Calculated properties

| Crystal | Symmetry | Case | Method | Remark | γ_surf [J m⁻²] |
|---|---|---|---|---|---|
| Y4CoAg | C2/c | (100) surface, 8.1 Å film | MACE-MPA-0 (machine-learned potential) | doubtful: the cells may differ in a second way, such as a distortion that only some of them made, so their differences needn't come from the stated change | 0.78 |
| ScAlGe | Cmcm | (100) surface, 3.9 Å film | mBEEF | doubtful: it includes the strain energy of another functional's geometry | 1.30 |
| NiGe4 | P4/nbm | (101) surface, 7.6 Å film | WC | doubtful: it includes the strain energy of another functional's geometry | 0.74 |
| Rb2NbF2Br4 | C2/m, #12 | (110) slab, 11.9-Å-thick slab | DFT-r2SCAN | - | 0.07 |
| RuCo2Al3 | P4/mmm | (110) surface, 8.2 Å film | HSE12 | doubtful: it includes the strain energy of another functional's geometry | 2.56 |
| Cu2O | Cmcm, #63 | (100) slab, 3.7-Å-thick slab | MACE-MPA-0 (machine-learned potential) | - | 0.58 |
| TiGeO4 | C2/m, #12 | (100) slab, 4.7-Å-thick slab | DFT-PBEsol | - | 1.29 |
| PtCu2Al | C2/m | (010) surface, 4.2 Å film | DFT (LDA) | doubtful: it includes the strain energy of another functional's geometry | 2.51 |
| La2CoSi | R3m, #160 | (11-20) slab, 6.1-Å-thick slab | HISS | doubtful: it includes the strain energy of another functional's geometry | 0.97 |
| Eu2PBr | R-3m, #166 | (11-20) slab, 6.3-Å-thick slab | DFT-HSE06 | doubtful: it includes the strain energy of another functional's geometry | 0.77 |
| KMgSbCl6 | P312, #149 | (11-20) slab, 6.7-Å-thick slab | r2SCAN+D3(BJ) | - | 0.21 |
| MgRu2Sn2 | P4/mbm, #127 | (100) slab, 7.4-Å-thick slab | MACE-MPA-0 (machine-learned potential) | - | 1.37 |
| Rb2OsF6 | Fm-3m, #225 | (111) slab, 14.9-Å-thick slab | DFT-r2SCAN | doubtful: the cells may be in different spin or electronic states, so their differences needn't come from the stated change | 0.02 |
| BaZn3Ga | I4mm, #107 | (100) slab, 4.5-Å-thick slab | BEEF-vdW | doubtful: it includes the strain energy of another functional's geometry | 0.72 |
| InTeS | P2_1/c, #14 | (010) slab, 10.4-Å-thick slab | DFT-r2SCAN | - | 0.23 |
| CoRuP2 | P2_1/m, #11 | (001) slab, 17.3-Å-thick slab | MACE-MPA-0 (machine-learned potential) | - | 1.26 |